Calculated properties

| Compound | Symmetry | Case | Theory | Remark | Result |
|---|---|---|---|---|---|
| α-Al2O3 | R-3c | Ge on Al's site next to Zn on Al's site, charge +1, spin 1/2, about C1 symmetry, nucleus: Ge with 6 O at 1.81 to 1.96 Å, part of the defect, 3.22 Å from the atom with the most spin | HSE06 | the isotropic part lacks core polarization | principal ⁷³Ge hyperfine value (smallest in size) 1.12 MHz; principal ⁷³Ge hyperfine value (middle in size) 1.19 MHz; principal ⁷³Ge hyperfine value (largest in size) 1.27 MHz |
| Si₃Ge (space group P-4m2) in which Sb replaces 1.04% of the Si atoms (3.8×10²⁰ cm⁻³) | - | ordered (non-random) alloy, ordered array of neutral dopants, site adjacent to 2 Si and 2 Ge atoms, undoped-host r2SCAN cell, site point group C2v, SOC off | TASK on r²SCAN geometries | the same calculation in HSE06 missed its lab check; another form is close in energy, and other methods may prefer it | computed change in the band gap on doping (between the host-like band edges) -0.030 eV |
| bare Pt(111) | - | O atom (in C12H9Co2O6; bonded to C; O-C 1.17 Å; one of 4 alike) of reacted dicobalt hexacarbonyl tert-butylacetylene (split into C12H9Co2O6 (on Pt) and H (on Pt)), coverage 0.94 per nm² | RPBE ΔSCF on r²SCAN+rVV10 geometries | its lab check passed, but had no case like this; other products may be lower | core-level O 1s binding energy (from the Fermi level, calibrated to one measured line) 531.01 eV |
| hydrogenated amorphous carbon (a-C:H) with 36% H (modelled as C96H54) | - | reaction C-C + HBr → C-Br + H-C of one molecule with one C-C bond, at one 1.58 Å bond picked for a low transition state, with the attacked C bonded to 4 C, and the leaving C to 1 H and 2 C at angles of 110° and 125° to the bond | transition-state theory on r²SCAN+rVV10 | not checked against measurements; the glass is a bond-switching model; the molecule is no longer intact at the start; a higher saddle may lie on the way; no tunnelling or back reaction | log10 of the prefactor in s⁻¹ (including the zero-point term, 25 °C) 11.5; log10 of the rate constant in s⁻¹ (once the molecule is beside the bond, 400 °C) -2.0; log10 of the prefactor in s⁻¹ (including the zero-point term, 400 °C) 11.7; log10 of the rate constant in s⁻¹ (once the molecule is beside the bond, 900 °C) 3.9; log10 of the prefactor in s⁻¹ (including the zero-point term, 900 °C) 11.8 |